Q: What does HSE06 give for SnGeO₄ (space group Cmmm, no. 65)?
A: The calculated smallest valence-to-conduction band separation at the same k-point is 2.93 eV and the calculated E_gap with SO coupling is 2.93 eV.

Q: What does HSE06 give for cadmium cyanamide (space group R3̄m, no. 166)?
A: The calculated smallest valence-to-conduction band separation at the same k-point is 3.70 eV.

Q: What does HSE06 give for PdAg₂O₂ (space group Immm, no. 71)?
A: The calculated smallest valence-to-conduction band separation at the same k-point is 2.24 eV.

Task: estimate the HSE06 result for BWO (space group Aea2, no. 41).
Answer: calculated smallest valence-to-conduction band separation at the same k-point 3.55 eV, calculated E_gap with SO coupling 3.52 eV, ρ 9.11 g/cm3 and E_compound − E_competing phases -37 meV/atom
When Bi2WO6 (Pca21) is measured, the density is 9.5 g/cm³.